First-principles data

formula  space group  method  result
GeNb₂Te₄  P2₁/c  r2SCAN+rVV10  electrons per atom (filled shells, Ge 4s) 1.5; band centre from the valence band top (filled shells, Ge 4s) -9.10 eV; electrons per atom (filled shells, Ge 4p) 2.6; electrons per atom (filled shells, Nb 4d) 4.4; band centre from the valence band top (filled shells, Nb 4d) -2.65 eV; electrons per atom (filled shells, Te 5s) 1.8
C15H18Cl2O3  P-1  r2SCAN+rVV10  electrons per atom (filled shells, Cl 3p) 5.1; band centre from the valence band top (filled shells, Cl 3p) -2.63 eV
Ta₅Ni  C2/m  r2SCAN  electrons per atom (filled shells, Ta 5d) 4.0; band centre from the Fermi level (filled shells, Ta 5d) -2.14 eV; electrons per atom (filled shells, Ni 3d) 8.7; band centre from the Fermi level (filled shells, Ni 3d) -2.33 eV
Nb₂Ru₅GaSi₂  P4/mbm  r2SCAN  electrons per atom (filled shells, Ga 4p) 2.2; band centre from the Fermi level (filled shells, Ga 4p) -3.69 eV; electrons per atom (filled shells, Si 3p) 2.6; band centre from the Fermi level (filled shells, Si 3p) -5.01 eV
C₂₄H₃₆N₂O₆  P-1  r2SCAN+rVV10  electrons per atom (filled shells, N 2p) 3.9; band centre from the valence band top (filled shells, N 2p) -7.25 eV
Y₈Ni₂Ru  C2/m  r2SCAN  electrons per atom (filled shells, Y 4d) 2.1; band centre from the Fermi level (filled shells, Y 4d) -1.39 eV; electrons per atom (filled shells, Ni 3d) 8.8; band centre from the Fermi level (filled shells, Ni 3d) -1.78 eV; electrons per atom (filled shells, Ru 4d) 7.5; band centre from the Fermi level (filled shells, Ru 4d) -1.80 eV
Pb₅GeSe₆  C2/m  r2SCAN+rVV10  electrons per atom (filled shells, Se 4p) 4.5; band centre from the valence band top (filled shells, Se 4p) -2.67 eV
Sr₆PtP₂N  P2₁/c  r2SCAN+rVV10  electrons per atom (filled shells, Pt 5d) 9.6; band centre from the valence band top (filled shells, Pt 5d) -2.98 eV; electrons per atom (filled shells, P 3p) 4.8; band centre from the valence band top (filled shells, P 3p) -2.19 eV; electrons per atom (filled shells, N 2p) 4.8; band centre from the valence band top (filled shells, N 2p) -1.96 eV
Sc5SbSe5  C2/m  r2SCAN  electrons per atom (filled shells, Sc 3d) 1.8; band centre from the Fermi level (filled shells, Sc 3d) -3.43 eV; electrons per atom (filled shells, Sb 5s) 1.5; band centre from the Fermi level (filled shells, Sb 5s) -10.35 eV; electrons per atom (filled shells, Sb 5p) 4.0; band centre from the Fermi level (filled shells, Sb 5p) -3.26 eV
W₂Mn₃Co  R-3m  r2SCAN  electrons per atom (filled shells, W 5d) 5.1; band centre from the Fermi level (filled shells, W 5d) -2.67 eV; electrons per atom (filled shells, Mn 3d) 5.8; band centre from the Fermi level (filled shells, Mn 3d) -2.81 eV; electrons per atom (filled shells, Co 3d) 7.8; band centre from the Fermi level (filled shells, Co 3d) -2.48 eV
Ti₅VCo₆  Immm  r2SCAN  electrons per atom (filled shells, Ti 3d) 2.9; band centre from the Fermi level (filled shells, Ti 3d) -2.33 eV; electrons per atom (filled shells, V 3d) 3.9; band centre from the Fermi level (filled shells, V 3d) -1.60 eV; electrons per atom (filled shells, Co 3d) 7.8; band centre from the Fermi level (filled shells, Co 3d) -2.51 eV
Cs2K3TlF6  C2/m  r2SCAN  electrons per atom (filled shells, Tl 6p) 0.5; band centre from the valence band top (filled shells, Tl 6p) -2.29 eV; electrons per atom (filled shells, F 2p) 5.8; band centre from the valence band top (filled shells, F 2p) -1.46 eV
Sr₃AcV₂O₈  C2  r2SCAN+U  electrons per atom (filled shells, O 2p) 5.0; band centre from the valence band top (filled shells, O 2p) -4.05 eV
RhIr2Zn  C2/m  r2SCAN  electrons per atom (filled shells, Rh 4d) 8.3; band centre from the Fermi level (filled shells, Rh 4d) -2.96 eV; electrons per atom (filled shells, Ir 5d) 8.0; band centre from the Fermi level (filled shells, Ir 5d) -3.43 eV; electrons per atom (filled shells, Zn 3d) 10; band centre from the Fermi level (filled shells, Zn 3d) -7.39 eV
Zr₅Ge₃O  P6₃/mcm  r2SCAN  electrons per atom (filled shells, Zr 4d) 3.0; band centre from the Fermi level (filled shells, Zr 4d) -2.42 eV; electrons per atom (filled shells, Ge 4s) 1.3; band centre from the Fermi level (filled shells, Ge 4s) -9.19 eV; electrons per atom (filled shells, Ge 4p) 3.0; band centre from the Fermi level (filled shells, Ge 4p) -3.05 eV
Mn₂Rh₅SnB₂  P4/mbm  r2SCAN  electrons per atom (filled shells, Mn 3d) 5.4; band centre from the Fermi level (filled shells, Mn 3d) -3.26 eV; electrons per atom (filled shells, Rh 4d) 8.4; band centre from the Fermi level (filled shells, Rh 4d) -3.16 eV; electrons per atom (filled shells, Sn 5s) 1.2; band centre from the Fermi level (filled shells, Sn 5s) -8.98 eV
GdAu₂Zn₃  P6/mmm  r2SCAN  electrons per atom (filled shells, Gd 5d) 2.6; band centre from the Fermi level (filled shells, Gd 5d) -2.57 eV; electrons per atom (filled shells, Gd 4f) 7.0; band centre from the Fermi level (filled shells, Gd 4f) -5.76 eV; electrons per atom (filled shells, Au 5d) 9.7; band centre from the Fermi level (filled shells, Au 5d) -5.25 eV
Rb₄CaCd₃Br₁₂  Im-3m  r2SCAN+rVV10  electrons per atom (filled shells, Rb 4p) 6.0; band centre from the valence band top (filled shells, Rb 4p) -9.52 eV; electrons per atom (filled shells, Cd 4d) 10; band centre from the valence band top (filled shells, Cd 4d) -7.25 eV; electrons per atom (filled shells, Br 4p) 5.7; band centre from the valence band top (filled shells, Br 4p) -1.27 eV
Na₄OIBr  I4mm  r2SCAN  electrons per atom (filled shells, O 2p) 5.4; band centre from the valence band top (filled shells, O 2p) -0.22 eV; electrons per atom (filled shells, I 5p) 5.7; band centre from the valence band top (filled shells, I 5p) -2.60 eV; electrons per atom (filled shells, Br 4p) 5.7; band centre from the valence band top (filled shells, Br 4p) -2.90 eV
Ba₃Ag₂Si₄  C2/m  r2SCAN  electrons per atom (filled shells, Ba 5p) 6.0; band centre from the Fermi level (filled shells, Ba 5p) -13.64 eV; electrons per atom (filled shells, Ag 4d) 9.8; band centre from the Fermi level (filled shells, Ag 4d) -5.13 eV; electrons per atom (filled shells, Si 3p) 3.5; band centre from the Fermi level (filled shells, Si 3p) -2.30 eV
SrLa₂Sn₂  P4/mbm  r2SCAN  electrons per atom (filled shells, La 5d) 2.2; band centre from the Fermi level (filled shells, La 5d) -1.37 eV; electrons per atom (filled shells, La 4f) 0.1; band centre from the Fermi level (filled shells, La 4f) -1.10 eV; electrons per atom (filled shells, Sn 5s) 1.4; band centre from the Fermi level (filled shells, Sn 5s) -7.14 eV
CsPrS₂  R-3m  r2SCAN+rVV10  electrons per atom (filled shells, Cs 5p) 6.0; band centre from the valence band top (filled shells, Cs 5p) -7.71 eV; electrons per atom (filled shells, Pr 5d) 1.7; electrons per atom (filled shells, S 3p) 4.9; band centre from the valence band top (filled shells, S 3p) -1.13 eV
RhPt₃In₂  Pmc2₁  r2SCAN  electrons per atom (filled shells, In 5p) 2.1; band centre from the Fermi level (filled shells, In 5p) -4.41 eV
Cu₈GeSe₆  Cc  r2SCAN  electrons per atom (filled shells, Cu 3d) 9.8; band centre from the valence band top (filled shells, Cu 3d) -2.12 eV; electrons per atom (filled shells, Ge 4s) 1.3; band centre from the valence band top (filled shells, Ge 4s) -10.11 eV; electrons per atom (filled shells, Ge 4p) 2.3; electrons per atom (filled shells, Se 4p) 4.7
La₃SbN  P6₃/mmc  r2SCAN+rVV10  electrons per atom (filled shells, Sb 5p) 3.6; band centre from the Fermi level (filled shells, Sb 5p) -2.73 eV; electrons per atom (filled shells, N 2p) 3.8; band centre from the Fermi level (filled shells, N 2p) -3.51 eV
YHfCu2  P4/mmm  r2SCAN  electrons per atom (filled shells, Y 4d) 2.2; band centre from the Fermi level (filled shells, Y 4d) -2.00 eV; electrons per atom (filled shells, Hf 5d) 3.2; band centre from the Fermi level (filled shells, Hf 5d) -2.50 eV; electrons per atom (filled shells, Cu 3d) 9.6; band centre from the Fermi level (filled shells, Cu 3d) -3.57 eV
Y5Os2O12  C2/m  r2SCAN  electrons per atom (filled shells, Y 4d) 1.2; band centre from the valence band top (filled shells, Y 4d) -3.88 eV; electrons per atom (filled shells, Os 5d) 5.5; band centre from the valence band top (filled shells, Os 5d) -4.75 eV; electrons per atom (filled shells, O 2p) 4.9; band centre from the valence band top (filled shells, O 2p) -3.86 eV
Ti₅InAl₄  P4/mmm  r2SCAN  electrons per atom (filled shells, Al 3p) 2.4; band centre from the Fermi level (filled shells, Al 3p) -2.96 eV
brackebuschite (Pb₂MnV₂O₈(OH))  -  r2SCAN+U  electrons per atom (filled shells, V 3d) 2.9; band centre from the valence band top (filled shells, V 3d) -3.86 eV; electrons per atom (filled shells, O 2p) 4.9; band centre from the valence band top (filled shells, O 2p) -3.13 eV; electrons per atom (filled shells, H 1s) 0.3; band centre from the valence band top (filled shells, H 1s) -7.02 eV
LaMnAl₄  Cmcm  r2SCAN  electrons per atom (filled shells, Al 3p) 2.1; band centre from the Fermi level (filled shells, Al 3p) -3.04 eV
K₂NaMnO₄  Fddd  r2SCAN+U  electrons per atom (filled shells, K 3p) 6.0; band centre from the valence band top (filled shells, K 3p) -12.83 eV; electrons per atom (filled shells, Mn 3d) 4.8; band centre from the valence band top (filled shells, Mn 3d) -4.24 eV; electrons per atom (filled shells, O 2p) 5.0; band centre from the valence band top (filled shells, O 2p) -2.72 eV
Ba₃TiBi₃  Cmce  r2SCAN+rVV10  electrons per atom (filled shells, Bi 6p) 4.6; band centre from the Fermi level (filled shells, Bi 6p) -2.13 eV